DFT results

compound & case & functional & remark & binding energy, positive = bound, referenced to 2 separate F interstitial atoms 3.8 Å into the amorphous SiO$_2$, at E$_F$ = E$_V$(a-InGaZnO$_4$) [eV] \\
\hline
O vacancy with 2 added F atoms near the amorphous SiO$_2$/amorphous InGaZnO$_4$ interface & 1.6 angstroms inside the SiO$_2$ (amorphous) from interface 1 & HSE06 & one site in one model; includes a wider rearrangement of the stack; not checked against measurements & 0.49 \\